{"formula": "a-SiO2 slab with 4.1 surface OH per nm²", "case": "reaction [C4H9O3P]H* + RuO4 → [C4H9O3P]ORuO2(OH)* at a full inhibitor layer of butylphosphonic acid (bound by BuPO3H2 + OH* → PC4H10O3* + H2O; 3.4 per nm²), at a gas pressure of 10 Pa, in a 1.45 nm² simulation cell", "xc": "transition-state theory on HSE06-D3(BJ)//r2SCAN+rVV10", "remark": "not checked against measurements; its electronic state is in doubt; one patch of a glass that a learned potential made; the slab has a lower form; with estimated vibrations", "Arrhenius Ea of the reaction from the adsorbed state at 250 °C [eV]": 1.04, "log10 of the rate constant from the adsorbed state in s⁻¹ at 250 °C": 2.2, "log10 of the reverse rate constant in s⁻¹ at 250 °C": -10.8, "lg of the reactive collision probability at the surface at 250 °C": -8.6}
{"formula": "bare Ru(0001)", "case": "reaction HfCpCl3 → Hf(C5H5)Cl2* + Cl* (HfCpCl3 = trichloro(cyclopentadienyl)hafnium) at a full inhibitor layer of (dimethylamino)trimethylsilane (bound by SiMe3(NMe2) → SiC5H14N* + ½ H2; 1.9 per nm²), less one molecule per cell,, 1.57 nm² cell, gas at 10 Pa", "xc": "transition-state theory on rev-vdW-DF2//r2SCAN+rVV10", "remark": "not checked against measurements; an unconfirmed saddle; with estimated vibrations", "Arrhenius Ea of the reaction from the adsorbed state at 250 °C [eV]": 0.21, "log10 of the rate constant from the adsorbed state in s⁻¹ at 250 °C": 11.1, "log10 of the reverse rate constant in s⁻¹ at 250 °C": 10.8, "log10 of the gross forward rate per site in s⁻¹ at 250 °C, not corrected for the reverse reaction": 4.1}